DFT results

Ga4Se3S in P3m1, neutral Ga-on-Se antisite (site 1 of 3), 32-atom cell, from the pure elements; PBEsol+D3(BJ) (remark: doubtful: it includes the strain energy of another functional's geometry); energy of formation 3.0 eV
Cd2HgS2Se in Cm, (0 1 0) slab, d_slab = 4.1 Å; DFT (PBE) (remark: doubtful: it includes the strain energy of another functional's geometry); surface energy σ 0.3 J m-2